Crystal & Symmetry & Case & Method & Remark & Result \\
\hline
HfGe2SiO8 & Pm & neutral Si vacancy, 48-atom cell & r2SCAN+D3(BJ) & - & net spin magnetization integrated over the cell 4 μB; maximum spin magnetic moment on a single atom 0.661 μB \\
double perovskite Ba2MgUO6 & - & neutral missing barium atom, 40-atom cell & PBEsol+U+D3(BJ)-ATM & - & net spin magnetization integrated over the cell 2 μB; maximum spin magnetic moment on a single atom 0.075 μB \\
LaZrSbO6 & P312 & oxygen-site nitrogen, 16.7% N & GGA-PBEsol & - & net spin magnetization integrated over the cell 1 μB; maximum spin magnetic moment on a single atom 0.672 μB \\
BaMnS2O8 & R-3 & neutral manganese self-interstitial, 36-atom cell & GGA-PBEsol & doubtful: two programs disagree under PBEsol & net spin magnetization integrated over the cell 20 μB \\
Cu4MnSe4 & I-42m & neutral missing manganese atom, 36-atom cell & HSE & - & net spin magnetization integrated over the cell 7.254 μB; maximum spin magnetic moment on a single atom 4.151 μB \\
Ga4SeS3 & P-6m2 & gallium-site lead (site 4 of 4), 1 in 24 & r2SCAN+D3(BJ) & - & net spin magnetization integrated over the cell 1 μB; maximum spin magnetic moment on a single atom 0.132 μB \\
InGa2PAs2 & P3m1 & neutral missing indium atom (site 1 of 2), 36-atom cell & r²SCAN & doubtful & net spin magnetization integrated over the cell 0.255 μB; maximum spin magnetic moment on a single atom 0.056 μB \\
TiP2O6F2 & P-3 & Si substituting for P, 1 in 6 & DFT-LDA & doubtful & net spin magnetization integrated over the cell 0.363 μB; maximum spin magnetic moment on a single atom 0.021 μB \\
chalcopyrite AgAlS2 & - & aluminum-site lead, 1 in 8 & mBJ & - & net spin magnetization integrated over the cell 1 μB; maximum spin magnetic moment on a single atom 0.159 μB \\
sphalerite ZnSe & - & zinc-site nickel, 6.25% Ni & r2SCAN+rVV10 & - & net spin magnetization integrated over the cell 2 μB; maximum spin magnetic moment on a single atom 1.303 μB \\
MgCN2 & R-3m & magnesium-site molybdenum, 1 in 13 & GGA-PBEsol & - & net spin magnetization integrated over the cell 2 μB; maximum spin magnetic moment on a single atom 1.304 μB \\
Y3ScO6 & R-3 & yttrium-site vanadium, 1 in 12 & GGA-PBEsol & - & net spin magnetization integrated over the cell 2 μB; maximum spin magnetic moment on a single atom 1.595 μB \\
RbCN4HO & P-1 & carbon-site phosphorus, 1 in 6 & GGA-PBEsol & - & net spin magnetization integrated over the cell 1 μB; maximum spin magnetic moment on a single atom 0.133 μB \\
Y2ScInN4 & Pmm2 & indium-site titanium, 1 in 4 & DFT-LDA & doubtful & net spin magnetization integrated over the cell 0.000 μB; maximum spin magnetic moment on a single atom 0.000 μB \\
LiAgAl2Se4 & I-4 & neutral silver antisite on the aluminum site (site 1 of 2), 32-atom cell & GGA-PBEsol & doubtful: the moment doesn't fit the electron count, so bands are partly filled on this k-mesh & net spin magnetization integrated over the cell 1.323 μB; maximum spin magnetic moment on a single atom 0.163 μB \\
B2 NiMn & Pm-3m & nickel-site lead, 1 in 16 & r²SCAN & doubtful & net spin magnetization integrated over the cell 75.75 μB \\
ZrS2Br2 & - & sulfur-site antimony (site 1 of 2) in a sheet, 25% Sb & BEEF-vdW & - & net spin magnetization integrated over the cell 1 μB; maximum spin magnetic moment on a single atom 0.189 μB \\
3C-SiC & F-43m & silicon-site lithium, 1 in 27 & GGA-PBEsol & doubtful: two programs disagree under PBEsol & net spin magnetization integrated over the cell 0.185 μB \\
thortveitite-type Sc2Ge2O7 & C2/m & Ag substituting for Ge, 1 in 6 & GGA-PBEsol & - & net spin magnetization integrated over the cell 1 μB; maximum spin magnetic moment on a single atom 0.428 μB \\
ScInN2 & P3m1 & Ge substituting for Sc (site 1 of 3), 1 in 9 & r²SCAN & doubtful & net spin magnetization integrated over the cell 0.125 μB; maximum spin magnetic moment on a single atom 0.031 μB \\
RbTlI2 & R3m & thallium-site cadmium, 1 in 7 & r2SCAN+rVV10 & - & net spin magnetization integrated over the cell 1 μB; maximum spin magnetic moment on a single atom 0.521 μB \\
TiMnO4 & P2_1/c & neutral missing manganese atom, 36-atom cell & r²SCAN & - & net spin magnetization integrated over the cell 0.998 μB; maximum spin magnetic moment on a single atom 2.503 μB \\
YLuSc2O6 & R3 & neutral missing scandium atom (site 2 of 2), 40-atom cell & r²SCAN & - & net spin magnetization integrated over the cell 3 μB; maximum spin magnetic moment on a single atom 0.616 μB \\
W3MoSe3Te5 & P3m1 & tungsten-site niobium (next to 6 Se), 1 in 9 & r2SCAN+rVV10 & doubtful & net spin magnetization integrated over the cell 0.134 μB; maximum spin magnetic moment on a single atom 0.035 μB \\